Crystal & Symmetry & Case & Method & Remark & Result \\
\hline
α-GaN & - & F$_\text{N}$–F$_\text{N}$ complex, q = +1, S = 1/2, approximately C1 symmetry & r2SCAN on HSE06 geometries & this charge is never the stable one & total spin population on the F atoms 0.03 electrons; total spin population on the Ga atoms 0.61 electrons; total spin population on the N atoms 0.36 electrons \\
cubic O$_{3}$Y$_{2}$ & Ia$\bar{3}$, cubic & F$_\text{O}$–Hf$_\text{Y}$ complex, q = -2, S = 1, 6-coordinate Y site, mean Y–O distance 2.28 Å, near-C1 symmetry & DFT-HSE06 & - & total spin population on the F atoms 0.02 electrons; total spin population on the Hf atoms 0.14 electrons; total spin population on the O atoms 0.72 electrons; total spin population on the Y atoms 1.12 electrons \\
m-HfO$_{2}$ & - & Ti$_\text{Hf}$–F$_\text{i}$ complex, q = -2, S = 1/2, approximately C1 symmetry & PBEsol on HSE06 geometries & - & total spin population on the F atoms 0.01 electrons; total spin population on the Hf atoms 0.06 electrons; total spin population on the O atoms 0.11 electrons; total spin population on the Ti atoms 0.82 electrons \\
HfSiO4 & I41/amd & F on O's site next to Y on Hf's site, charge -1, spin 1/2, about Cs symmetry & DFT-HSE06 & this charge is never the stable one & total spin population on the F atoms 0.00 electrons; total spin population on the Hf atoms 0.06 electrons; total spin population on the O atoms 0.41 electrons; total spin population on the Si atoms 0.53 electrons; total spin population on the Y atoms 0.00 electrons \\
bixbyite In$_{2}$O$_{3}$ & - & Mo$_\text{In}$–F$_\text{i}$ complex, q = 0, S = 1, 6-coordinate In site, mean In–O distance 2.19 Å, near-C1 symmetry & r2SCAN on HSE06 geometries & - & total spin population on the F atoms 0.03 electrons; total spin population on the In atoms 0.07 electrons; total spin population on the Mo atoms 1.61 electrons; total spin population on the O atoms 0.29 electrons \\
anatase TiO2 & I41/amd & F on O's site next to Y on Ti's site, charge +1, spin 1/2, about C2v symmetry & r2SCAN on HSE06 geometries & a lower, rearranged state exists & total spin population on the F atoms 0.00 electrons; total spin population on the O atoms 1.05 electrons; total spin population on the Ti atoms -0.05 electrons; total spin population on the Y atoms 0.00 electrons \\
ordered Hf$_{0.5}$Zr$_{0.5}$O$_{2}$ & Pc, monoclinic & F$_\text{O}$–N$_\text{O}$ complex, polar orthorhombic phase with Hf and Zr ordered in alternate (001) planes, defect charge -1, S = 1/2, on the O site having 1 Hf + 2 Zr neighbours at a mean 2.11 Å and the O site having 2 Hf + 2 Zr neighbours at a mean 2.19 Å, roughly C1 symmetry & DD-PBE0 on HSE06 geometries & - & total spin population on the F atoms 0.02 electrons; total spin population on the Hf atoms 0.12 electrons; total spin population on the N atoms 0.00 electrons; total spin population on the O atoms 0.29 electrons; total spin population on the Zr atoms 0.57 electrons \\